Computed values

Hf5C4O [#12] | r²SCAN | K_0 240 GPa
Ag24S8BrF7 [R3], (11-20) surface | r²SCAN | E_surf 0.2 J/m^2
(100) RhBaGe3 surface [#107] | r²SCAN | E_surf 0.8 J/m^2
scandium monophosphide [#216] | r²SCAN | density 2.43 g/cc | cohesive energy 4.86 eV per atom; vs expt.: ScP (Fm-3m): cohesive energy = 1062 kJ/mol (heats of formation); ScP (NaCl type, Fm-3m): density = 3.365 g/cm³ (powder, x-ray density)
Pt2Ca3Ge3 [#63], V_Pt× center | r²SCAN | change in total supercell magnetisation on introducing a vacancy 0.00 μB
(111) CuPd6Te surface [#225] | r²SCAN | E_surf 1.1 J/m^2
Tm2CaO4 [#63] | r²SCAN (remark: 4f moments left out) | net magnetization 0.0 μB/atom
Sc6CN2 [#12] | r²SCAN | K_0 101 GPa